Computed values

compound & space group & system & functional & remark & result & lab value \\
\hline
GaAlO$_{3}$ & C2/m & at the lattice parameters of InAlO$_{3}$ & DFT (PBEsol) & - & mean distance to the nearest neighbour 1.880 Å; mean distance from the Ga site to its 6 nearest neighbours 2.118 Å & - \\
CuBiAsCl & R3m & under 4 GPa pressure & DFT-LDA & - & computed band gap 0.4 eV & - \\
PtAl$_{2}$ & P4/mmm & - & DFT (PBEsol) & - & bulk modulus 134 GPa & - \\
Ni$_{2}$ZnTi & Fm-3m & - & PET-OMat-S (machine-learned potential) & - & bulk modulus 158 GPa & - \\
Nb2ZrMoO8 & Pmm2 & - & revTPSS & - & largest spin moment on one atom 1.733 μB & - \\
O12 Pb1 Sb4 Zn1 & P-31m, trigonal & - & SevenNet-l3i5 (machine-learned potential) & - & shear modulus (Hill average) 42.17 GPa; Young's modulus (Hill average) 111.1 GPa; elastic constant C11 218.6 GPa; elastic constant C12 116.7 GPa; elastic constant C13 53.94 GPa; elastic constant C33 109.7 GPa & - \\
SbScS$_{3}$ & R3c & under 0.5 GPa pressure & DFT (PBEsol) & - & volume 23 Å³/atom & - \\
Ti4Co3Ni5Sn4 & P-43m & - & DFT (PBE) & - & formation energy -0.4 eV/atom & - \\
MoSeTe & - & sheet & DFT (PBE) & doubtful & electron affinity 4.2 eV & - \\
Zr$_{2}$TiMoSi$_{8}$ & P2 & - & DFT (PBEsol) & - & formation energy -0.6 eV/atom & - \\
Sc$_{4}$GeO$_{8}$ & C2/m & - & MACE-MPA-0 (machine-learned potential) & - & lowest optical phonon at the zone centre (negative if imaginary) 96.01 cm⁻¹ & - \\
orthorhombic BaTiO$_{3}$ & - & biaxial ε$_{∥}$ = +1%, (010) plane & DFT (PBE) & - & computed smallest direct gap 2.999 eV & unstrained BaTiO3 (tetragonal, P4mm): smallest direct gap = 3.13 eV (single crystal, 298 K, from k^2 extrapolation, optical absorption edge) \\